We ran r2SCAN+rVV10//rev-vdW-DF2 on the TaF5* → TaF4* + F* step on Al-terminated Al3Ta(110) at a CH3 precoverage of 7.2 nm⁻² (A = 1.4 nm²) (remark: the same calculation in rev-vdW-DF2 missed its lab check on clean surfaces' barriers; the layer has a lower arrangement that the search missed; the saddle has no imaginary mode on a rigid slab; the layer rearranges into a lower form than its reference) and found that its ETS(covered) − ETS(clean), both relative to the gas phase is 1.42 eV.
When a free-standing (011) film of 8 cation layers cut from polar orthorhombic (Pca21) Hf0.5Zr0.5O2 (polar axis c, Hf and Zr in alternate planes, with 3 × (O added as a peroxide) on each face per 37 Å² cell) is calculated with PBEsol on r2SCAN+rVV10 geometries (remark: not checked against measurements), the relative energy of the parent bulk polymorph, referenced to bulk monoclinic P21/c is 55.2 meV per cation and the vacuum-level shift on going from the negatively to the positively polarised face is -1.06 eV.
We ran HSE06 on r2SCAN geometries on a Ga atom (bonded to 4 O; to 5 O without the defect; 2.25 Å from the defect) at an O vacancy (charge 0; the missing O was bonded to 3 Ga; nearest metals Ga at 1.6 Å, Ga at 1.7 Å, Ga at 2.3 Å, Ga at 3.2 Å and Ga at 3.3 Å) in amorphous Ga-Zn-O with Ga:Zn = 5:1 (remark: such values missed their lab check; a learned potential made the glass; includes a lasting rearrangement of the glass) and found that its nuclear quadrupole coupling constant C_Q of ⁷¹Ga is 29.7 MHz.
We ran r2SCAN-D4/SMD//B3LYP-D4 on hydrolysis of the Si–Si bond in the SiGe cluster model SiF3-Si(GeH3)3 in aqueous solution (+3 explicit H2O, pure H2O, associative) (remark: this method missed its lab check; the change with temperature is unreliable) and found that its lg(k/s⁻¹) per bond from Eyring theory in pure H2O at 80 °C is 1.1 and its lg(k/s⁻¹) per bond from Eyring theory in pure H2O at 160 °C is 1.6.
When an O atom (bonded to 3 Ga; 3.39 Å from the defect) at interstitial H (charge -1; as a hydroxyl; nearest metals Ga at 2.4 Å, Ga at 2.5 Å, Ga at 2.7 Å, Ga at 2.7 Å and Ga at 2.8 Å) in amorphous Ga2O3 is calculated with HSE06 on r2SCAN geometries (remark: such values missed their lab check; a learned potential made the glass; metals trap two of the electrons), the ¹⁷O quadrupolar coupling constant C_Q is 4.12 MHz.
When a pair made of a vacancy on the nitrogen sublattice and boron incorporated on the aluminum sublattice in wurtzite AlN (net charge 0, electron spin 1/2, roughly Cs local symmetry) is calculated with HSE06, the net spin magnetization summed over all Al sites is 0.27 electrons, the net spin magnetization summed over all B sites is 0.52 electrons and the net spin magnetization summed over all N sites is 0.21 electrons.
When the reaction Ir(MeCp)(chd)* + O* → Ir(MeCp)* + cyclo[CH(O)CHCH2CH2CHCH]* on Ir(100) (chd: 1,3-cyclohexadiene) is calculated with harmonic transition-state theory on rev-vdW-DF2 (remark: this method missed its lab check on barriers; an adsorbate's ring lies on the surface, and has nearly left its metal; the path may rise further; the barrier may be far too high, as the path may not begin at the reactant's lowest pose; only an estimate, as no saddle converged), the common logarithm of the rate constant of the forward reaction in s⁻¹ per site, at 200 °C and unit coverages is -1.9, the common logarithm of the rate constant of the forward reaction in s⁻¹ per site, at 300 °C and unit coverages is 0.7 and the common logarithm of the rate constant of the forward reaction in s⁻¹ per site, at 400 °C and unit coverages is 2.5.
When the reaction Ni(CH2CHCH2)(Cp)* → Ni(CH2CCH2)(Cp)* + H* on Ni-terminated δ-Ni2Si(100) (axes b < a < c) precovered with 4.8 I per nm² (A = 1.05 nm²) is calculated with harmonic transition-state theory on r2SCAN+rVV10//rev-vdW-DF2 (remark: the same calculation in rev-vdW-DF2 missed its lab check on clean surfaces' barriers; the barrier may be too high, as the path starts above the reactants' lowest state; the layer rearranges into a higher form than its reference, and a lower one may exist; a lower path may have been missed; may be too fast, as any rise to the separated fragments isn't counted), the 200 °C forward rate constant, log10(k/s⁻¹) is 2.1, the 300 °C forward rate constant, log10(k/s⁻¹) is 4.1 and the 400 °C forward rate constant, log10(k/s⁻¹) is 5.4.